Crystal; Symmetry; Case; Theory; Ionization potential [eV]; experiment
monoclinic AgPS3(110) surface; #12; -; r²SCAN+rVV10; 6.00; -
Cd3Zr2O7; Cmc21; (100) surface; DFT (r2SCAN); 5.95; -
monoclinic MoBa3O6(11-3) surface; #14; -; r²SCAN+U; 5.23; -
Cu2GeTe2Se; Cmc21; (100) surface; r²SCAN+rVV10; 4.60; -
rhombohedral AlSiS(0001) surface; #166; -; r²SCAN+rVV10; 4.80; -
orthorhombic Ag2BaF4(001) surface; #62; -; DFT (r2SCAN); 5.86; -
triclinic SrMgVP2O8(01-1) surface; #2; -; r²SCAN+U; 4.25; -
Na3BP2; P21/c; (110) surface; DFT (r2SCAN); 3.87; -
Sb3Se4; C2/m; (201) surface; r²SCAN+rVV10; 4.86; -
α-CsCl; Pm-3m; (110) surface; DFT (r2SCAN); 5.68; CsCl (Pm-3m): ionisation energy = 7.71 eV (photoelectric threshold)
wurtzite-stannite Cu2HgGeS4; Pmn21; (010) surface; DFT (r2SCAN); 5.24; -
beta-tantalum oxynitride(11-1) surface; -; -; DFT (r2SCAN); 6.54; -